beta-BaO2H2 was studied in r²SCAN shifted to the HSE06 gap, where its direct optical absorption onset E_onset at 1 μm⁻¹ equals 6.46 eV, its theoretical onset energy in excess of the band gap E_g equals 0.12 eV, its direct optical absorption onset E_onset at 10 μm⁻¹ equals 7.28 eV, its direct absorption coefficient at 589 nm equals 0.00 per μm and its limiting efficiency of a 0.5-micrometre-thick solar cell based on the direct absorption spectrum equals 0.0 %.
Within r²SCAN shifted to the HSE06 gap, HgYTlF6 (P312) is found to have a direct optical absorption onset E_onset at 1 μm⁻¹ of 4.43 eV, a theoretical onset energy in excess of the band gap E_g of 0.15 eV, a direct optical absorption onset E_onset at 10 μm⁻¹ of 4.66 eV, a direct absorption coefficient at 589 nm of 0.00 per μm and a limiting efficiency of a 0.5-micrometre-thick solar cell based on the direct absorption spectrum of 0.0 %.
Np3ZnK2O12 (C2/m) was studied in r²SCAN shifted to the HSE06 gap, where its direct optical absorption onset E_onset at 1 μm⁻¹ equals 2.89 eV, its theoretical onset energy in excess of the band gap E_g equals 0.05 eV, its direct optical absorption onset E_onset at 10 μm⁻¹ equals 4.12 eV, its direct absorption coefficient at 589 nm equals 0.00 per μm and its limiting efficiency of a 0.5-micrometre-thick solar cell based on the direct absorption spectrum equals 1.6 %.
XeF7I (I4/m) was studied in r²SCAN+rVV10 shifted to the HSE06 gap, where its direct optical absorption onset E_onset at 1 μm⁻¹ equals 5.16 eV, its theoretical onset energy in excess of the band gap E_g equals 0.28 eV, its direct optical absorption onset E_onset at 10 μm⁻¹ equals 5.82 eV, its direct absorption coefficient at 589 nm equals 0.00 per μm and its limiting efficiency of a 0.5-micrometre-thick solar cell based on the direct absorption spectrum equals 0.0 %.